DFT-r2SCAN predicts that Ti₂PtNiCu₂Al₂ (No. 115) has a 300 K lattice-scattering resistivity in the basal plane of 59.84 μΩ-cm, an e-ph resistivity at 300 K (I ∥ c) of 60.16 μΩ-cm, an electron-phonon coupling constant λ of 0.348 and a mean free path of electrons at 300 K of 4.171 nm.

MS0 predicts that InB₃N₂Sb₂ (No. 115) has an atomic volume of 14 Å³ per atom.